1. Na$_{2}$NiCoO$_{4}$ in P2/m: DFT (r2SCAN) (remark: the magnetic order is undecided) highest magnetic moment on any atom 0.95 Bohr magnetons, saturation magnetisation μ_0M_s 0.15 T, Fermi-level spin polarization magnitude 100 %, FM stabilisation energy against the most favourable competing order 1 meV per magnetic atom
2. ZnMn4O5 in I-4: a study of an altermagnet's splitting in HSE06 (with r²SCAN+U's k-mesh correction) (remark: from a coarse k-mesh) mean AM spin splitting at the HSE06 level 0.019 eV
3. RbSc(SeO$_{3}$)$_{2}$ in P6$_{3}$mc: DFT (r2SCAN) enthalpy of formation -1.89 eV/atom
4. CaPtAl in Pnma, no spin: DFT (r2SCAN) enthalpy of formation -1.03 eV/atom
5. HgCdF4 in Pmc21: optB86b-vdW net spin moment 0.00 μB/atom
6. Li$_{5}$CuO$_{2}$S in P4/mmm: DFT (r2SCAN) enthalpy of formation -1.57 eV/atom
7. CrTaOF5 in P1: r²SCAN+U volume per atom 15.9 A^3/atom
8. NaCrH$_{4}$ in P2$_{1}$: hybrid DFT (HSE06) volume per atom 10.0 A^3/atom